First-principles data

According to r²SCAN+rVV10, the reaction W-O + H2S → W-SH + H-O of one molecule with one W-O bond in WO₃ in the amorphous state (in the reactant complex for cleavage of one typical W–O bond (length 1.81 Å, W–O–W angle 124°, W center bound to 4 O, departing O to 2 W)) (remark: a learned potential made the glass; its cells are open ones, with large voids) has a Bader charge of the attacked W of 2.88 e, a Bader charge of the leaving O of -1.10 e, a Bader charge of the molecule's S of 0.07 e and a Bader charge of the transferred H of 0.05 e.